First-principles data

Calculations on orthorhombic Ca<sub>2</sub>ZnTe<sub>2</sub>S (space group Immm) with optB88-vdW yield an electron effective mass of 0.68 electron masses.

With rVV10, we obtain for triclinic ordered AuSeBr<sub>0.25</sub>Cl<sub>0.75</sub> (space group P1) an electron effective mass of 0.25 electron masses.

Calculations on KCdSbI5Br (space group P1) with PBEsol+D3(BJ) yield an electron effective mass of 0.84 electron masses.

Calculations on monoclinic ordered LiGaSe<sub>1.5</sub>S<sub>0.5</sub> (space group C2) with WC yield an electron effective mass of 0.25 electron masses.

With DFT (r2SCAN), we obtain for MgCu2GeTeSe3 (space group Cm) an electron effective mass of 0.09 electron masses.

Calculations on trigonal GaPSiSe (space group P3m1) with rev-vdW-DF2 yield an electron effective mass of 0.28 electron masses.

Calculations on BeMg3S4 (space group Cm) with r2SCAN+D3(BJ)-ATM (remark: doubtful) yield an electron effective mass of 0.48 electron masses.

With DFT (r2SCAN), we obtain for monoclinic Rb<sub>2</sub>H<sub>2</sub>Te (space group C2/c) an electron effective mass of 0.97 electron masses.

Calculations on trigonal Be<sub>2</sub>SrAs<sub>2</sub> (space group P-3m1) with SOGGA (remark: doubtful) yield an electron effective mass of 0.37 electron masses.

With AM05, we obtain for CaSiGeO5 (space group C2/c) an electron effective mass of 0.48 electron masses.

With EV93, we obtain for tetragonal Mg<sub>2</sub>AgInSe<sub>4</sub> (space group I-42m) an electron effective mass of 0.20 electron masses.

With HISS+SOC, we obtain for tetragonal AuCuInGaTe<sub>4</sub> (space group I-4) an electron effective mass of 0.07 electron masses.

Calculations on monoclinic SiPtO<sub>4</sub> (space group P2/m) with DFT-PBEsol yield an electron effective mass of 1.04 electron masses.

With DFT (r2SCAN), we obtain for CsKBr2 (space group R-3m) an electron effective mass of 0.39 electron masses.

Calculations on MgGeZn2O4 (space group Pmm2) with r2SCAN+rVV10 yield an electron effective mass of 0.58 electron masses.

Calculations on tetragonal Na<sub>2</sub>LiAsSe<sub>4</sub> (space group I-4) with DFT-PBEsol yield an electron effective mass of 1.03 electron masses.

Calculations on rhombohedral Li<sub>2</sub>NbPO<sub>6</sub> (space group R-3) with DFT (r2SCAN) (remark: doubtful) yield an electron effective mass of 1.76 electron masses.

Calculations on Ag2GaAlS4 (space group I-4) with hybrid DFT (HSE06) yield an electron effective mass of 0.22 electron masses.

Calculations on Cs2SrZnBi2 (space group P-4m2) with TASK yield an electron effective mass of 0.19 electron masses.

Calculations on trigonal BaSnV<sub>2</sub>O<sub>8</sub> (space group P-3m1) with HISS+SOC yield an electron effective mass of 2.37 electron masses.

With DFT (r2SCAN), we obtain for tetragonal CsGaTe<sub>2</sub> (space group P4<sub>2</sub>/m) an electron effective mass of 0.68 electron masses.

With DFT (LDA), we obtain for tetragonal Al<sub>2</sub>GeSe (space group I-42d) an electron effective mass of 0.32 electron masses.

With TASK, we obtain for monoclinic TlMgAlI<sub>2</sub>Br<sub>4</sub> (space group C2) an electron effective mass of 0.81 electron masses.

Calculations on monoclinic MgGe<sub>2</sub>I<sub>6</sub> (space group C2/m) with r2SCAN+rVV10 yield an electron effective mass of 0.48 electron masses.

Calculations on BaSrC2O6 (space group Pm) with vdW-DF3-opt2 yield an electron effective mass of 1.34 electron masses.

With DFT-PBEsol, we obtain for TiSiO4 (space group I-4) (remark: doubtful) an electron effective mass of 3.52 electron masses.

Calculations on tetragonal Rb<sub>2</sub>PdCl<sub>4</sub> (space group P4/mmm) with DFT-PBEsol (remark: doubtful) yield an electron effective mass of 1.12 electron masses.

Calculations on trigonal InGa<sub>4</sub>BP<sub>6</sub> (space group P3m1) with DFT (r2SCAN) yield an electron effective mass of 0.20 electron masses.

Calculations on rhombohedral Cs<sub>4</sub>BeBi<sub>2</sub> (space group R-3m) with LAK yield an electron effective mass of 0.26 electron masses.

With rev-vdW-DF2, we obtain for rhombohedral ordered AlSe<sub>0.5</sub>S<sub>0.5</sub> (space group R3m) an electron effective mass of 0.47 electron masses.

With DFT-PBEsol, we obtain for monoclinic K<sub>4</sub>HClBr<sub>2</sub> (space group P2/m) (remark: doubtful) an electron effective mass of 0.83 electron masses.

Calculations on monoclinic ZrTeS<sub>4</sub> (space group P2/m) with r2SCAN+rVV10 (remark: doubtful) yield an electron effective mass of 0.50 electron masses.